Calculated properties

Q: What does vdW-DF2 give for AuSn [P6/mmm] (on the lattice of CuSn) (remark: doubtful)?
A: The density of states within about 0.2 eV of the Fermi energy is 0.459 states/eV per atom.

Q: What does MS2 give for NaGaSi [P4/nmm] (remark: doubtful)?
A: The density of states within about 0.2 eV of the Fermi energy is 0.112 states/eV per atom.